Calculated properties

Ba5Ge3 in P4/ncc, neutral Ge interstitial, 32-atom cell by PBE → D(E) averaged from about 0.4 eV below to about 0.4 eV above E$_{F}$ 0.637 states/eV per atom
Mg8S7Se in P3m1 by PBEsol → a-axis lattice constant 4.033 Å, cell length c 26.08 Å
alpha-LiBO$_{2}$ (010), 10.9 Å film by PBEsol → E$_{vac}$ − E$_{CBM}$ 1.16 eV
face-centered cubic Zn by RPBE (remark: doubtful: the pseudopotential, basis or grid may have caused an error) → bulk modulus B 90 GPa; vs experiment: Zn (hexagonal, P63/mmc): bulk modulus 70 GPa
Ti2NiSn in Ama2, (100) surface, 6.8 Å film by PBEsol (remark: doubtful: it includes the strain energy of another functional's geometry) → surface energy per unit area 1.51 J/m²
Co$_{2}$TiSnO$_{6}$ in R3, #146 by r2SCAN → largest atomic spin magnetic moment 2.617 μ_B, energy relative to the composition-weighted average of CoTiO$_{3}$ and CoSnO$_{3}$ in their R$\bar{3}$ forms 25.45 meV atom⁻¹
Ta2NbSi6 in C222, (001) surface, 13.2 Å film by vdW-DF-C09 → vacuum work function 4.20 eV
Bi$_{2}$Te$_{2}$Se in R$\bar{3}$m, #166, nanosheet, 2 layers by PBE0@PBE → E$_{vac}$ − E$_{CBM}$ 4.26 eV
In$_{3}$As$_{2}$Sb (11$\bar{2}$0) in P3m1, #156, 8.8 Å film by PBE → ionisation energy 4.76 eV
Ga3AsSb2 in P3m1, (11-20) surface, 6.3 Å film by PBEsol → D(E) averaged from about 0.2 eV below to about 0.2 eV above E$_{F}$ 0.066 states/eV per atom
TiSnSe$_{4}$ in C2/m, #12, nanosheet, 1 layer by PBE+D3(BJ) → avg. NN distance r$_{NN}$ 2.600 Å, thickness excluding van der Waals radii 3.178 Å, a-axis lattice constant 3.594 Å, lattice constant b 6.551 Å
GeSi$_{2}$N$_{4}$ in P2$_{1}$/m, #11, neutral interstitial Cu atom, 28-atom cell by PBE → maximum atomic displacement in the host lattice 0.090 Å